Computed values

1. amorphous InGaZnO$_4$ cooled from the melt at 3 K/ps, In atom (neighbours O at 2.08, 2.12, 2.22 and 2.55 Å; H at 1.73 Å; nearest metal Zn at 3.09 Å; 1.73 Å from the defect) at an O vacancy holding two H (charge 0; as two H on metals; the missing O was bonded to 1 In, 1 Ga and 1 Zn; nearest metals Zn at 2.1 Å, In at 2.1 Å, Zn at 2.7 Å, Ga at 3.0 Å and Ga at 3.1 Å): r2SCAN (remark: such values missed their lab check, which had only other elements; a learned potential made the glass) ¹¹⁵In nuclear quadrupole coupling constant (C_Q) 323 MHz, electric field gradient asymmetry parameter 0.62